Calculated properties

Formula, Case, Functional, Remark, Result
amorphous ternary oxide containing gallium and zinc in a mole ratio of 1 to 2, "Zn atom (bonded to 4 O; 3.71 Å from the defect) at interstitial H (charge -1; as a hydroxyl; nearest metals Ga at 2.3 Å, Ga at 2.5 Å, Ga at 2.6 Å, Zn at 3.1 Å and Zn at 3.1 Å)", HSE06 on r2SCAN geometries, "such values missed their lab check; a learned potential made the glass; metals trap two of the electrons, and in HSE06 such forms are almost never as stable as charge +1", ⁶⁷Zn quadrupole coupling constant (C_Q) 15.9 MHz
"In-Ga-Zn oxide (amorphous, 1:1:4 metal atomic ratio)", "Zn atom (with a share of the trapped electrons; neighbours O at 1.93 and 2.03 Å; nearest metal Zn at 2.42 Å; 1.53 Å from the defect) at an O vacancy (charge 0; the missing O was bonded to 1 In and 3 Zn; nearest metals Zn at 1.5 Å, Zn at 1.7 Å, Zn at 1.8 Å, In at 2.3 Å and Zn at 3.3 Å)", LAK on r2SCAN geometries, such values missed their lab check; a learned potential made the glass, ⁶⁷Zn quadrupole coupling constant (C_Q) 40.0 MHz; EFG asymmetry parameter η 0.55
amorphous InGaZnO4 quenched at 270 K/ps, "Zn atom (bonded to 4 O; to 5 O without the defect; 3.04 Å from the defect) at an O vacancy holding two H (charge 0; as two H on metals; the missing O was bonded to 1 In, 1 Ga and 2 Zn; nearest metals Ga at 1.9 Å, Zn at 2.1 Å, Zn at 3.1 Å, In at 3.3 Å and In at 3.4 Å)", DFT-r2SCAN, such values missed their lab check; a learned potential made the glass; includes a lasting rearrangement of the glass, ⁶⁷Zn quadrupole coupling constant (C_Q) 6.1 MHz; EFG asymmetry parameter η 0.25
amorphous ternary oxide containing indium and zinc in a mole ratio of 1 to 2, "Zn atom (bonded to 4 O; 3.78 Å from the defect) at an O vacancy (charge 0; the missing O was bonded to 2 In and 2 Zn; nearest metals Zn at 1.7 Å, In at 1.8 Å, In at 2.1 Å, Zn at 2.9 Å and Zn at 3.5 Å)", DFT-r2SCAN, such values missed their lab check; a learned potential made the glass; it may ionize in a larger cell, ⁶⁷Zn quadrupole coupling constant (C_Q) 19.1 MHz; EFG asymmetry parameter η 0.54